DFT results

According to DFT (r2SCAN), Bi2O2S (Pnnm) has a Bi-site Vzz of -22.1 ×10²¹ V/m², a Bi quadrupolar asymmetry parameter ηQ of 0.19, a Bi quadrupolar coupling constant CQ (absolute value) of 226 MHz, a highest ν_NQR(Bi) of 37.5 MHz, an O-site Vzz of 2.76 ×10²¹ V/m² and an O quadrupolar asymmetry parameter ηQ of 0.79.